Calculated properties

| formula | space group | system | functional | remark | result |
|---|---|---|---|---|---|
| wurtzite aluminium nitride | P6_3mc | Al-site vacancy adjacent to a C substitutional on N (V_{Al}–C_{N}), N↑ − N↓ equivalent to 0 μB at q = +2 and 1 μB at q = +1 | DD-r²SCAN | it has rearranged away from the named sites; the same atoms are lower as another defect; one charge is never the lowest (negative U); an unsure charge correction; such barriers missed their lab check, and real ones can be far lower | classical capture barrier from the configuration-coordinate curves (hole capture at charge +1) 1.84 eV; Marcus capture barrier (hole capture at charge +1) 0.76 eV |
| zinc-blende gallium monophosphide | - | H in an interstitial position adjacent to a P-site vacancy (H_{i}–V_{P}), charge 0, C2v symmetry, local vibrational mode: the 2nd highest of 3, a bend or wag of H across its bonds to Ga and Ga | r²SCAN | the cell may be too small; may depend on the cell's size and k-points | share of the mode's kinetic energy (on the defect's H) 0.99; angle of the motion from a ⟨100⟩ direction (for the defect's H) 1 degrees |
| gaseous ScCl3(NCMe) | - | name: (acetonitrile)trichloroscandium | ωB97M-V//ωB97X-D3(BJ) | - | change in the anion's energy on relaxing from the neutral's geometry (the anion is rearranged) -1.21 eV |
| S on O's site near the interface of amorphous SiO2 on monolayer MoS2 | - | 4.1 Å into the amorphous SiO2 from interface 2, at a site bonded to 2 Si | TASK | one site in one model; shallow levels aren't counted | stable charge across the gap of monolayer MoS2 0.00 e |
| bare Co(0001) | - | ordered monolayer of the alcohol C10H5F17O (R-OH → RO* + ½ H2, R = 1H,1H,2H,2H-perfluorodecyl) | BEEF-vdW on rev-vdW-DF2 geometries | this kind of calculation missed its lab check | packing density with the lowest energy per molecule (out of 2.72, 3.17 and 3.81) 3.81 molecules/nm² |
| hydroxylated bixbyite Y2O3(111), with 3.1 bridging OH per nm² | - | etch step *Y + *OH + HCl(g) + H2O(g) → *Y-Cl + H2O(g) + H2O(g) (HCl turning OH into H2O, with H2O as the proton's relay), 1.94 nm² slab cell | r²SCAN+rVV10 | - | zero-point correction to the activation barrier (from the adsorbed state) -0.09 eV; zero-point correction to the transition-state energy (relative to the separated reactants) 0.07 eV; zero-point correction to the co-adsorption energy of both molecules before reaction 0.16 eV; zero-point correction to the reaction energy (from the separated reactants to the separated products) 0.08 eV |
| amorphous indium magnesium oxide (In:Mg = 5:1 in atomic ratio) with interstitial hydrogen | - | N = 145 atoms, sample 3 | HSE | a learned potential made the glass; not checked against measurements; the RPA puts such levels lower in energy | transition level below conduction band (+1/-1, between each charge's most stable site, counting only the hydride at -1) -1.36 eV; transition level below conduction band (+1/-1, between each charge's most stable site) -1.06 eV |
| α-cristobalite SiO2(101) surface with OSiMe3 and OH densities of 2.4 and 2.4 nm⁻² | - | reaction O-H* + InMe3 → O-InMe2* + CH4 (first ligand exchange), A_cell = 1.63 nm² | transition-state theory on rev-vdW-DF2//r²SCAN+rVV10 | r2SCAN+rVV10 missed its lab check on barriers | log10 of the rate of crossing the barrier in s⁻¹ (from the gas at 1 Torr, per free site, 100 °C) -2.2; log10 of the rate of crossing the barrier in s⁻¹ (from the gas at 1 Torr, per free site, 200 °C) -1.9; log10 of the rate of crossing the barrier in s⁻¹ (from the gas at 1 Torr, per free site, 300 °C) -1.7; log10 of the rate of crossing the barrier in s⁻¹ (from the gas at 1 Torr, per free site, 400 °C) -1.5; log10 of the rate constant of crossing the barrier in s⁻¹ (from the adsorbed state, 100 °C) 5.1; log10 of the rate constant of crossing the barrier in s⁻¹ (from the adsorbed state, 200 °C) 6.7 |
| hydroxylated monoclinic ZrO2(-111), with 4.5 bridging OH per nm² | - | F atom (bonded to Cl) of intact adsorbed ClF3, coverage 0.75 per nm² | r²SCAN on r²SCAN+rVV10 geometries | at best metastable, as a reacted form is lower; less sure, as electrons probably drifted into a level that the hole pulls down | Bader charge of F (with the core hole, counting its charge) 0.08 e; adsorbate's gain of Bader electrons with the core hole (which overstates the charge transfer) 0.44 |
| gas-phase reaction SiH2Cl2 + CH3CH2OH → SiH2ClOCH2CH3 + HCl | - | - | ωB97X-D3(BJ) | - | reaction entropy at 298 K and 1 bar -12.3 J/(mol K); zero-point contribution to the reaction enthalpy -9.3 kJ/mol |
| a shorted capacitor of polar (Pca21) Hf0.5Zr0.5O2 (111) between Ir(111) electrodes | - | 6 cation planes thick, ordered alloy, fcc Ir strained to fit the film, abrupt single-domain model, polarization counted from cubic fluorite, with 1/2 F added for each outermost cation at its top interface, polarized away from the top interface | PBEsol with a finer k-mesh on r²SCAN+rVV10 geometries | the same calculation in HSE06 missed its lab check | electron barrier (interface that the polarization points away from) 2.04 eV; electron barrier (interface that the polarization points toward) 2.01 eV; hole barrier (interface that the polarization points away from) 1.97 eV; hole barrier (interface that the polarization points toward) 2.00 eV |
| cleavage of the Si–O bond in the Ti silicate model cluster SiF3-OTi(OH)3 by aqueous HF2⁻ | - | explicit solvation by 3 further H2O, 1 mol dm⁻³ etchant, by an associative mechanism | PBE0-D3(BJ)/SMD//B3LYP-D4 | this method missed its lab check; includes the metal's uptake of water; the metal may hold too few waters; forms with a further bridge, which can be much lower, were left out | Gibbs energy of the reactant complex relative to the separated reactants (25 °C) 11.6 kJ/mol; Gibbs energy of the first transition state relative to the separated reactants (Si-F forms and H transfer, 25 °C) 33.6 kJ/mol; Gibbs energy of the first intermediate relative to the separated reactants (adduct, 25 °C) -14.8 kJ/mol; Gibbs energy of the second transition state relative to the separated reactants (Si-F forms, 25 °C) 18.2 kJ/mol; Gibbs energy of the second intermediate relative to the separated reactants (adduct, 25 °C) -32.4 kJ/mol; Gibbs energy of the third transition state relative to the separated reactants (3 H transfers, 25 °C) 15.2 kJ/mol |
| amorphous ternary oxide containing gallium and zinc in a mole ratio of 1 to 5 | - | Zn atom (bonded to 4 O at 1.96 to 2.17 Å), pristine, quenched model 7 | r²SCAN | such values missed their lab check; a learned potential made the glass | quadrupole coupling C_Q of ⁶⁷Zn 26.5 MHz; field-gradient asymmetry η 0.20 |
| Hf_Zn-doped Zn2SnO4 (P4122) at 3.12% Zn-site occupancy, 7.7×10²⁰ cm⁻³ | - | periodically repeated neutral dopants, site with 6 O neighbors, r2SCAN lattice constants of the pristine host, no SOC | r²SCAN | not checked against measurements | Fermi level above the conduction band edge 1.368 eV |
| ferroelectric orthorhombic hafnium(IV) oxide | - | O-site vacancy adjacent to an Y substitutional on Hf (V_{O}–Y_{Hf}), +2 charge state, spin-1/2, at the O site with 3 Hf neighbors at an average distance of 2.10 Å, near-C1 symmetry | HSE | the electron may be partly the host's own | net spin on all the Hf atoms -0.03 electrons; net spin on all the O atoms 1.04 electrons; net spin on all the Y atoms 0.00 electrons |
| the reactant complex of the gas-phase reaction CoCp2 + Si(OCH3)(OSiH3)3 → Co(CH3O)Cp + Si(OSiH3)3(cyclo[CHCHCHCHCH]) | - | doublet; second reactant: a molecular model of a methoxy group; surface modeled: silica | ωB97X-D3(BJ) | - | entropy at 298 K and 1 bar relative to the separated reactants -164.9 J/(mol K); total Hirshfeld charge on the first reactant's atoms 0.00 e; net spin population on the first reactant's atoms 1.00 |